DFT results

Within r²SCAN, a neutral Tl vacancy (4-fold site) in Tl2SnO3 (Pnma) (48-atom cell, from the pure elements) is found to have an E_form of 1.67 eV. A neutral Mg monovacancy (V_Mg) (site 2 of 3) in tetragonal ordered SrMg2Sn0.5Ge1.5 (P-4m2) (30-atom supercell, referenced to the pure elements) was studied in rev-vdW-DF2 (remark: doubtful: it includes the strain energy of another functional's geometry), where its E_form equals 1.85 eV. Within PET-OMat-S (machine-learned potential), a neutral Sc interstitial (Sc_i) in rhombohedral CsScS2 (R-3m) (28-atom supercell, referenced to the pure elements) is found to have an E_form of 1.69 eV. A neutral Zn monovacancy (V_Zn) (site 3 of 6) in rhombohedral CdZn6Se7 (R3m) (42-atom supercell, referenced to the pure elements) was studied in MACE-MPA-0 (machine-learned potential), where its E_form equals 2.64 eV. Within LDA, a neutral Hg-on-Zn antisite (site 1 of 2) in MgHg2Zn2Te5 (Cm) (30-atom cell, from the pure elements) (remark: doubtful: it includes the strain energy of another functional's geometry) is found to have an E_form of 0.31 eV. Within GGA-PBEsol, a neutral Al-on-In antisite defect (Al_In) (site 2 of 2) in monoclinic ScIn2Al3N6 (Cm) (36-atom supercell, referenced to the pure elements) is found to have an E_form of -3.12 eV. Within HSE, a neutral I monovacancy (V_I) in rhombohedral Mo3S3I (R-3) (28-atom supercell, referenced to the pure elements) (remark: doubtful: it includes the strain energy of another functional's geometry) is found to have an E_form of 2.45 eV. Within GGA-PBEsol, a neutral Ga interstitial (Ga_i) in monoclinic ordered Sc0.25Ga0.125Al0.625N (Cm) (32-atom supercell, referenced to the pure elements) is found to have an E_form of 7.28 eV. Within r²SCAN, a neutral Bi monovacancy (V_Bi) in tetragonal Ca4Bi2Sb (I-42d) (28-atom supercell, referenced to the pure elements) is found to have an E_form of 0.57 eV. A neutral P interstitial in BaMnPF (P4/nmm) (32-atom cell, from the pure elements) was studied in GGA-PBEsol, where its E_form equals 2.00 eV. Within SevenNet-0 (machine-learned potential), a neutral Sb-on-As antisite defect (Sb_As) (site 2 of 6) in rhombohedral ordered Ga0.75Al0.25As0.75Sb0.25 (R3m) (48-atom supercell, referenced to the pure elements) is found to have an E_form of 0.45 eV. Within MACE-MPA-0 (machine-learned potential), a neutral Ga monovacancy (V_Ga) (site 2 of 4) in trigonal Ga4Al2P3Sb3 (P3m1) (36-atom supercell, referenced to the pure elements) is found to have an E_form of 1.25 eV. A neutral Li interstitial (Li_i) in tetragonal ordered Rb0.5Li0.5Cl (P4/nmm) (32-atom supercell, referenced to the pure elements) was studied in r²SCAN+rVV10 (remark: doubtful: it includes the strain energy of another functional's geometry), where its E_form equals 1.86 eV. Within GGA-PBEsol, a neutral Se monovacancy (V_Se) (4-fold site) in orthorhombic CsUCuSe3 (Cmcm) (36-atom supercell, referenced to the pure elements) is found to have an E_form of 3.89 eV. A neutral Mg monovacancy (V_Mg) in tetragonal Mg2IrSi2 (P4/mbm) (40-atom supercell, referenced to the pure elements) was studied in OFR2 (remark: doubtful: it includes the strain energy of another functional's geometry), where its E_form equals 1.60 eV. A neutral Pb-on-Sn antisite defect (Pb_Sn) in a sheet of PbSnSe2 (36-atom supercell, referenced to the pure elements) was studied in r²SCAN+rVV10, where its E_form equals -0.23 eV. Within HSE, a neutral N vacancy (site 1 of 4) in Ga3B5N4As4 (Cm) (32-atom cell, from the pure elements) (remark: doubtful: it includes the strain energy of another functional's geometry) is found to have an E_form of 1.56 eV. Within LDA, a neutral Se monovacancy (V_Se) (4-fold site) in orthorhombic SrAg5Se4 (Immm) (30-atom supercell, referenced to the pure elements) (remark: doubtful: it includes the strain energy of another functional's geometry) is found to have an E_form of 1.84 eV. Within PBEsol+D3, a neutral Ba monovacancy (V_Ba) in rhombohedral Ba2PI (R-3m) (28-atom supercell, referenced to the pure elements) (remark: doubtful: it includes the strain energy of another functional's geometry) is found to have an E_form of 4.87 eV. Within PET-OMat-S (machine-learned potential), a neutral Li monovacancy (V_Li) (site 2 of 2) in orthorhombic Li5CrCl8 (Cmmm) (28-atom supercell, referenced to the pure elements) is found to have an E_form of 4.01 eV. Within r²SCAN+rVV10+SOC, a neutral Se monovacancy (V_Se) (site 5 of 5) in trigonal ordered GaTe0.125Se0.625S0.25 (P3m1) (48-atom supercell, referenced to the pure elements) (remark: doubtful: it includes the strain energy of another functional's geometry) is found to have an E_form of 3.23 eV. Within GGA-PBEsol, a neutral Rh interstitial (Rh_i) in tetragonal LaRhC2 (P4_1) (32-atom supercell, referenced to the pure elements) is found to have an E_form of 1.54 eV. A neutral O interstitial in RbLiTe (P4/nmm) (48-atom cell, from the pure elements) was studied in MACE-MPA-0 (machine-learned potential), where its E_form equals -1.58 eV. A neutral Ir-on-Sn antisite defect (Ir_Sn) in tetragonal BaIr2GaSn (P4/nmm) (30-atom supercell, referenced to the pure elements) was studied in GGA-PBEsol, where its E_form equals 1.60 eV. Within GGA-PBEsol, a neutral H interstitial in Ta8W (I4/mmm) (27-atom cell, W-rich) is found to have an E_form of -0.49 eV. A neutral Ti monovacancy (V_Ti) (site 2 of 2) in monoclinic HfTi2O6 (Cm) (36-atom supercell, referenced to the pure elements) was studied in MACE-MPA-0 (machine-learned potential), where its E_form equals 12.13 eV. Within r²SCAN-L, a neutral Mg-on-La antisite defect (Mg_La) in tetragonal MgLaSn6 (P4/mmm) (32-atom supercell, referenced to the pure elements) (remark: doubtful: it includes the strain energy of another functional's geometry) is found to have an E_form of 3.01 eV. Within GGA-PBEsol, a neutral Ta monovacancy (V_Ta) (site 3 of 3) in monoclinic Ta5WC6 (C2/m) (36-atom supercell, referenced to the pure elements) (remark: doubtful) is found to have an E_form of 3.74 eV. Within HSE, a neutral Ni monovacancy (V_Ni) (8-fold site) in tetragonal Ni6AuCu2Sn3 (I4/mmm) (24-atom supercell, referenced to the pure elements) (remark: doubtful: it includes the strain energy of another functional's geometry) is found to have an E_form of 0.38 eV. A neutral Te monovacancy (V_Te) (site 3 of 7) in monoclinic Nb3WSeTe7 (Cm) (36-atom supercell, referenced to the pure elements) was studied in MACE-MPA-0 (machine-learned potential) (remark: doubtful: it includes the strain energy of another functional's geometry), where its E_form equals 1.88 eV. A neutral Hf monovacancy (V_Hf) (next to 8 Hf and 4 In) in tetragonal ordered Hf3In0.5Al0.5 (P4/mmm) (32-atom supercell, referenced to the pure elements) was studied in HSE (remark: doubtful: it includes the strain energy of another functional's geometry), where its E_form equals 2.06 eV. Within MACE-MPA-0 (machine-learned potential), a neutral Co-on-Pd antisite defect (Co_Pd) (next to 4 Fe, 6 Ni and 2 Pd) in monoclinic Fe3CoPd2Ni6 (Pm) (24-atom supercell, referenced to the pure elements) is found to have an E_form of 0.10 eV.